compound	space group	case	theory	remark	lowest zone-center optical phonon frequency (negative if imaginary) [1/cm]
Ba3Hf2Se7	I4/mmm	-	PET-OMat-S (machine-learned potential)	-	14.90
CMn2Sn2Zr2	No. 139	-	r²SCAN	doubtful	84.35
In3Ga5C6	Pm	-	PET-MAD-S 1.6 (machine-learned potential)	-	55.86
Pt3Rh	No. 221	under biaxial strain of +2.4% in the (001) plane, other dimensions fixed	GGA-PBEsol	-	113.8
Al4As5Ga	No. 119	-	GFN1-xTB (tight binding)	-	51.79
Co5MoTaW	No. 8	-	r²SCAN	-	78.27
As2OPb4	No. 107	-	r²SCAN	-	-64.83
C13H12N2O2	No. 2	at a pressure of 1 GPa	r²SCAN+D3(BJ)	-	54.72
PdAg2S	Cmcm	-	MACE-MPA-0 (machine-learned potential)	-	30.68
SrCd2As2	P-3m1	+0.8% uniaxial strain along [0001]	GGA-PBEsol	-	61.04
Cd2SeTe	P-4m2	+2% uniaxial strain along [100]	Stillinger-Weber (force field)	-	87.30
GaSeTe	No. 1	-	r²SCAN	-	48.87
Mn3Co4	I4mm	-	MEAM (force field)	-	109.9
Ge3PTa4	No. 166	-	PET-MAD-S 1.6 (machine-learned potential)	-	49.26
C10H2Cl2O2S2	P21/c	at 6 GPa	r²SCAN+D3(BJ)	-	11.60
O2SrZn	No. 166	-	MACE-MPA-0 (machine-learned potential)	-	123.6